First-principles data

With HSE06, we obtain for BaAgPS4 in I-4 a lattice constant a of 7.035 Å, a lattice constant c of 8.477 Å, a density of 3.201 g/cm³ and a mean distance to the nearest neighbour of 2.265 Å.

Calculations on Pb4GaTaO8 in Cmmm (at 4 GPa) with PBEsol yield a mean electron mass of 0.32 m_e.

Calculations on Pt6InAl in P4/mmm with SCAN yield an energy of formation of -0.65 eV/atom.

With HSE06, we obtain for BaSn2O3 in C2/c (at 2 GPa) a volume of 20.1 Å³/atom.

Calculations on Sn2SeTe in Pmn21 (+1.6% uniaxial strain along [100]) with r²SCAN+rVV10 yield a lattice constant a of 4.340 Å, a lattice constant b of 11.90 Å, a lattice constant c of 4.665 Å, a density of 6.118 g/cm³, a mean distance to the nearest neighbour of 2.847 Å and a shortest distance from Sn to its first shell of neighbours of 2.731 Å.

With r2SCAN, we obtain for Au2AlFeO4 in R-3m an energy of formation of -1.55 eV/atom.

Calculations on TiSiO4 in Cmmm with PBEsol (remark: doubtful) yield a static permittivity of 103.4. In the lab, Ti0.5Si0.5O2 (alloy) shows a static permittivity of 23 (sol-gel film calcined at 600 C, 0.5 kHz to 13 MHz, approximate).

Calculations on zircon-type ScPO4 (+0.8% uniaxial strain along [100]) with HSE06 yield a theoretical smallest direct gap of 6.952 eV.